{"formula": "Co5Pt4", "sg": "I4/mmm", "xc": "r2SCAN", "mean Bader charge (Co) [e]": 0.43, "mean Bader charge (Pt) [e]": -0.53}
{"formula": "LaNi9Si4", "sg": "I4/mcm", "xc": "r2SCAN", "mean Bader charge (La) [e]": 1.61, "mean Bader charge (Ni) [e]": -0.30, "mean Bader charge (Si) [e]": 0.28}